DFT results

Task: estimate the DFT-HSE06 result for Cl$_8$GeSn$_2$ (P2$_1$/c, no. 14) (remark: doubtful: it includes the strain energy of another functional's geometry).
Answer: energy of mixing from Sn3Cl8 and Ge3Cl8 in the P21/c structure 21.93 meV/atom